{"formula": "gaseous ReO3", "case": "name: rhenium trioxide", "xc": "binary-encounter-Bethe (BEB) theory on G0W0 levels//ωB97X-D3(BJ)", "remark": "not checked against measurements", "total electron-impact ionization cross section at 100 eV [Å²]": 8.88, "total electron-impact ionization cross section at 200 eV [Å²]": 7.66, "total electron-impact ionization cross section at 500 eV [Å²]": 4.82, "total electron-impact ionization cross section at 1000 eV [Å²]": 3.01}
{"formula": "gaseous ZrCl(OH)3", "case": "name: chlorotrihydroxozirconium", "xc": "binary-encounter-Bethe (BEB) theory on G0W0 levels//ωB97X-D3(BJ)", "remark": "not checked against measurements", "total electron-impact ionization cross section at 100 eV [Å²]": 13.9, "total electron-impact ionization cross section at 200 eV [Å²]": 11.5, "total electron-impact ionization cross section at 500 eV [Å²]": 6.93, "total electron-impact ionization cross section at 1000 eV [Å²]": 4.25}
{"formula": "gaseous TiCl3(OiPr)", "case": "name: trichloro(isopropoxo)titanium", "xc": "binary-encounter-Bethe (BEB) theory on G0W0 levels//ωB97X-D3(BJ)", "remark": "not checked against measurements", "total electron-impact ionization cross section at 100 eV [Å²]": 22.9, "total electron-impact ionization cross section at 200 eV [Å²]": 18.2, "total electron-impact ionization cross section at 500 eV [Å²]": 10.7, "total electron-impact ionization cross section at 1000 eV [Å²]": 6.45}
{"formula": "gaseous NbF5(NHMe2)", "case": "name: (dimethylamine)pentafluoroniobium", "xc": "binary-encounter-Bethe (BEB) theory on G0W0 levels//ωB97X-D3(BJ)", "remark": "not checked against measurements", "total electron-impact ionization cross section at 100 eV [Å²]": 17.7, "total electron-impact ionization cross section at 200 eV [Å²]": 15.6, "total electron-impact ionization cross section at 500 eV [Å²]": 9.94, "total electron-impact ionization cross section at 1000 eV [Å²]": 6.24}
{"formula": "gaseous NbCl4(NHtBu)", "case": "name: (tert-butylamido)tetrachloroniobium", "xc": "binary-encounter-Bethe (BEB) theory on G0W0 levels//ωB97X-D3(BJ)", "remark": "not checked against measurements", "total electron-impact ionization cross section at 100 eV [Å²]": 31.0, "total electron-impact ionization cross section at 200 eV [Å²]": 24.2, "total electron-impact ionization cross section at 500 eV [Å²]": 14.0, "total electron-impact ionization cross section at 1000 eV [Å²]": 8.44}
{"formula": "gaseous i-C4H10", "case": "name: isobutane", "xc": "binary-encounter-Bethe (BEB) theory on G0W0 levels//ωB97X-D3(BJ)", "remark": "not checked against measurements", "total electron-impact ionization cross section at 100 eV [Å²]": 11.7, "total electron-impact ionization cross section at 200 eV [Å²]": 9.20, "total electron-impact ionization cross section at 500 eV [Å²]": 5.34, "total electron-impact ionization cross section at 1000 eV [Å²]": 3.22}
{"formula": "gaseous SbCl2(OtBu)", "case": "name: (tert-butoxo)dichloroantimony", "xc": "binary-encounter-Bethe (BEB) theory on Hartree-Fock orbitals with an ωB97M-V threshold", "remark": "not checked against measurements", "total electron-impact ionization cross section at 100 eV [Å²]": 21.3, "total electron-impact ionization cross section at 200 eV [Å²]": 16.8, "total electron-impact ionization cross section at 500 eV [Å²]": 9.75, "total electron-impact ionization cross section at 1000 eV [Å²]": 5.89}
{"formula": "gaseous NbO2Br", "case": "name: bromodioxoniobium", "xc": "binary-encounter-Bethe (BEB) theory on G0W0 levels//ωB97X-D3(BJ)", "remark": "not checked against measurements", "total electron-impact ionization cross section at 100 eV [Å²]": 11.4, "total electron-impact ionization cross section at 200 eV [Å²]": 9.29, "total electron-impact ionization cross section at 500 eV [Å²]": 5.58, "total electron-impact ionization cross section at 1000 eV [Å²]": 3.41}
{"formula": "gaseous PCl5", "case": "name: phosphorus pentachloride", "xc": "binary-encounter-Bethe (BEB) theory on G0W0 levels//ωB97X-D3(BJ)", "remark": "not checked against measurements", "total electron-impact ionization cross section at 100 eV [Å²]": 19.0, "total electron-impact ionization cross section at 200 eV [Å²]": 14.6, "total electron-impact ionization cross section at 500 eV [Å²]": 8.30, "total electron-impact ionization cross section at 1000 eV [Å²]": 4.96}
{"formula": "gaseous GaF2Br", "case": "name: bromodifluorogallium", "xc": "binary-encounter-Bethe (BEB) theory on G0W0 levels//ωB97X-D3(BJ)", "remark": "not checked against measurements", "total electron-impact ionization cross section at 100 eV [Å²]": 8.50, "total electron-impact ionization cross section at 200 eV [Å²]": 7.40, "total electron-impact ionization cross section at 500 eV [Å²]": 4.82, "total electron-impact ionization cross section at 1000 eV [Å²]": 3.09}